Calculated properties

GGA-PBEsol gives Li6S2HI in C2 ((001) in-plane biaxial strain of +1.5%) a harmonic mean of the directional hole effective masses of 1.143 m_e, a total energy per atom referenced to zero strain of 1.113 meV/atom and a mean biaxial stress (tension positive) of 0.736 GPa.
r²SCAN predicts that rock-salt AgBr in Fm-3m (+0.5% biaxial strain in the (111) plane) (remark: doubtful) has a harmonic mean of the directional hole effective masses of 0.577 m_e. When unstrained AgBr (Fm-3m) is measured, the hole mass is 1.1 m_e (polaron mass, cyclotron resonance).
DFT-LDA gives ordered Zr0.75Ti0.25Se2 in Pmm2 a harmonic mean of the directional hole effective masses of 0.254 m_e.
r²SCAN predicts that ScGaO3 in R32 (remark: doubtful) has a harmonic mean of the directional hole effective masses of 1.427 m_e.
GGA-PBE predicts that AlScSb2 in P3m1 (remark: doubtful) has a harmonic mean of the directional hole effective masses of 0.379 m_e.
GGA-PBE gives ordered Sn1.5Ge0.5SiN4 in Pm ((001) in-plane biaxial strain of +3%) a harmonic mean of the directional hole effective masses of 1.483 m_e.
revPBE gives PbCdTe2 in R3m a harmonic mean of the directional hole effective masses of 0.595 m_e.
PBEsol+D3(BJ) gives Be3HgS2Se2 in Pmm2 ((010) in-plane biaxial strain of -2%) (remark: doubtful) a harmonic mean of the directional hole effective masses of 0.620 m_e.